Crystal  Symmetry  System  Method  Remark  Specific surface energy [J/m²]
lutetium nickel borocarbide(100) surface  I4/mmm  5.1 Å thick layer  r²SCAN  doubtful: it includes the strain energy of another functional's geometry  2.52
rock-salt lead monotelluride(001) surface  Fm-3m  19.3 Å thick layer  GGA-PBEsol  -  0.23
indium gallium aluminum arsenide (InGaAlAs3)  Cm  (010) slab, 6.2 Å thick layer  GGA-PBEsol  -  0.71
magnesium cadmium zinc sulfide (MgCdZn2S4)  P3m1  (11-20) slab, 9.8 Å thick layer  GGA-PBEsol  -  0.46